Computed values

## Mg₂Zn₂S₃Te (space group R3m, rhombohedral)
DFT-PBEsol results
volume: 23 Å³ per atom